First-principles data

With r²SCAN+rVV10, we obtain for the reaction LaCp3 → La(C5H5)2* + C5H5* (LaCp3 = tris(cyclopentadienyl)lanthanum) on a-HfO2 with a surface OH coverage of 6.7 per nm² (1.19 nm² cell) (remark: this method missed its lab check on barriers; one patch of a glass that a learned potential made) an activation barrier (from the adsorbed state) of 0.72 eV and a transition-state energy (relative to the separated reactants) of -0.90 eV.

With transition-state theory on r²SCAN+rVV10, we obtain for the reaction Mo(CO)6 → Mo(CO)5* + CO* at a full inhibitor layer of benzotriazole (bound by benzotriazole → C6H4N3* + ½ H2; 5.0 per nm²), less one molecule per cell, on pristine (100) surface of TiN (1.78 nm² cell, gas at 10 Pa) (remark: not checked against measurements; a higher saddle may lie on the way; a structure isn't fully relaxed; with estimated vibrations) a log10 of the reverse rate constant in s⁻¹ (250 °C) of -2.9.